DFT results

When NH2* on Ir(100) (in-plane cell area 1.19 nm²) is calculated with rev-vdW-DF2 (remark: the surface itself rearranges; a forced packing, past saturation), the integral formation energy per adsorbate at 14.3 nm⁻², NH3(g)/H2(g) references is 0.07 eV.